When the reaction Mg-O-H* + GaMe3 → Mg-O-GaMe2* + CH4 (next cycle's ligand exchange; following O-H* + MgCp2 → O-Mg(C5H5)* + CpH and then O-Mg(C5H5)* + H2O → O-Mg(OH)* + CpH; the grafted Mg is bonded to two O and one OH of the surface) on (101) surface of α-cristobalite SiO₂ with 4.9 Q³ silanols per nm² (1.63 nm² cell) is calculated with r²SCAN+rVV10 (remark: the starting surface has a lower form), the ε_HOMO of the product slab relative to the vacuum level after removal of any volatile product is -6.34 eV, the E_LUMO − E_vac of the slab after reaction, with any gaseous byproduct removed is -1.58 eV and the post-step minus pre-step surface dipole moment per cell (outward positive, any released gas excluded) is 0.03 e Å.